When the cadmium–magnesium complex (Cd_{Ga}–Mg_{Ga}) in alpha-gallium nitride (charge -1, spin 1/2, about Cs symmetry) is calculated with PBEsol on HSE06 geometries, the net unpaired spin on all cadmium atoms combined is 0.05 electrons, the net unpaired spin on all gallium atoms combined is 0.01 electrons, the net unpaired spin on all magnesium atoms combined is 0.00 electrons and the net unpaired spin on all nitrogen atoms combined is 0.94 electrons.
We ran r2SCAN on HSE06 geometries on Cd on Si's site in α-quartz SiO2 [P3221] (charge +2, spin 2, about C2 symmetry) (remark: a lower, rearranged state exists; the ground state is unsure) and found that its net unpaired spin on all cadmium atoms combined is 0.02 electrons, its net unpaired spin on all oxygen atoms combined is 4.05 electrons and its net unpaired spin on all silicon atoms combined is -0.07 electrons.
We ran r2SCAN on HSE06 geometries on a cadmium atom occupying a zirconium lattice site (Cd_{Zr}) in monoclinic zirconium dioxide (charge -1, spin 1/2, about C1 symmetry) (remark: this charge is never the stable one) and found that its net unpaired spin on all cadmium atoms combined is 0.02 electrons, its net unpaired spin on all oxygen atoms combined is 1.01 electrons and its net unpaired spin on all zirconium atoms combined is -0.03 electrons.
We ran DD-PBE0 on HSE06 geometries on a cadmium atom occupying a tin lattice site (Cd_{Sn}) in tetragonal rutile tin dioxide (charge 0, spin 1, about D2h symmetry) and found that its net unpaired spin on all cadmium atoms combined is 0.24 electrons, its net unpaired spin on all oxygen atoms combined is 1.79 electrons and its net unpaired spin on all tin atoms combined is -0.03 electrons.